Calculations on V$_{2}$FeB$_{2}$ (P4/mbm, No. 127) (transition: Néel) with r²SCAN disordered spins yield a MFA antiferromagnetic ordering temperature T_N from disordered magnetic moments of 331 K.